Q: What does GGA-PBE give for Dy2PtAu3In2 (P-4m2)?
A: The energy of formation is -0.76 eV per atom.

Task: estimate the PBE0 result for CuFe₂Sn₂O₆(OH)₄ (#14).
Answer: net moment 0.00 μB per atom

Q: What does GGA-PBE give for MnP-type PdSi (Pnma)?
A: The shear modulus is 58 GPa and the Young's modulus is 154 GPa.

Q: What does r2SCAN+rVV10 give for RbAu₃Se₂ (#164)?
A: The energy of formation is -0.44 eV per atom.